First-principles data

compound, symmetry, case, theory, median heat-carrier MFP [nm], median velocity of the phonons responsible for heat conduction [km/s], median lifetime of heat-carrying phonons [ps]
RhSiTe3, No. 148, at T = 600 K, r2SCAN+rVV10, 71, 2.4, 27
wurtzite-derived magnesium germanium nitride, -, at T = 600 K, r²SCAN, 99, 4.2, 21
HfIn3Y3Se8, No. 166, at T = 300 K, r2SCAN+rVV10, 5.3, 1.6, 3.9
Sr2BaNa3Sb3, No. 38, at T = 600 K, r2SCAN+rVV10, 13, 2.0, 6.4
Ba3SrRu2O9, C2/c, at 300 K, r²SCAN, 1.4, 1.6, 1.2
MoZnMg2N4, No. 121, at T = 300 K, r²SCAN, 150, 3.8, 36
LaKGeS4, No. 4, at T = 300 K, r2SCAN+rVV10, 13, 1.8, 6.0
Mg2MnSc2S6, C2/m, at 300 K, r²SCAN, 25, 3.4, 6.3
Ba2NiN2, I4/mmm, at 300 K, r²SCAN, 23, 1.9, 10
BaFe2P2O8, No. 1, at T = 600 K, r2SCAN+U, 4.9, 2.6, 2.0
Dy2SrO4, No. 62, at T = 300 K, r²SCAN, 25, 2.6, 8.6
dizinc stannate (Zn2SnO4), No. 65, at T = 600 K, r²SCAN, 21, 3.2, 6.5
La2FeCrO6, P21/c, at 600 K, r2SCAN+U, 28, 3.2, 6.5
RuBiS, No. 14, at T = 600 K, r²SCAN, 130, 2.7, 40
Zr5Ge4, No. 92, at T = 300 K, r²SCAN, 43, 3.1, 13
zinc molybdenum oxide (ZnMoO4), No. 14, at T = 300 K, r²SCAN, 11, 2.0, 5.6